## lithium orthotantalate (Li3TaO4) in #13
r2SCAN meta-GGA results
vibrational contribution to the free energy at 50 K: 70 meV per atom
vibrational contribution to the free energy at 100 K: 69 meV per atom
vibrational contribution to the free energy at 200 K: 62 meV per atom
vibrational contribution to the free energy at 298 K: 48 meV per atom
vibrational contribution to the free energy at 600 K: -30 meV per atom
vibrational contribution to the free energy at 1000 K: -190 meV per atom

## CuNi3O4 in #65
r²SCAN+U and HSE06 results
highest polar LO phonon frequency: 612 cm^-1